Simulation summary

Crystal & Symmetry & Case & Functional & Remark & Formation energy [eV] \\
\hline
Ru$_{9}$Nb$_{2}$Ta & P4/mmm, #123 & Va$_\text{Nb}$[0], 24-atom simulation cell, with respect to the elemental phases & revPBE & doubtful: it includes the strain energy of another functional's geometry & 4.05 \\